DFT results

We ran r²SCAN on tetragonal AgBe2AlTe4 in I-4 and found that its electronic permittivity by r2SCAN is 7.39.
We ran r²SCAN on rhombohedral SrCdO2 in R-3m and found that its electronic permittivity by r2SCAN is 4.35.
When 6H-SiC in P63mc is calculated with r²SCAN, the electronic permittivity by r2SCAN is 6.61. In the lab, it shows an electronic permittivity of 6.52 (6H).
When orthorhombic MgAlF5 in Immm is calculated with r²SCAN, the electronic permittivity by r2SCAN is 1.91.
When BiAsO3 in Cc is calculated with r²SCAN, the electronic permittivity by r2SCAN is 4.74.
When Zn2Si2As3P in C2 is calculated with r²SCAN, the electronic permittivity by r2SCAN is 10.58.
When orthorhombic Cs2Te2S in Pnma is calculated with r²SCAN, the electronic permittivity by r2SCAN is 5.62.
When rhombohedral Na3TaSeS3 in R3c is calculated with r²SCAN, the electronic permittivity by r2SCAN is 4.51.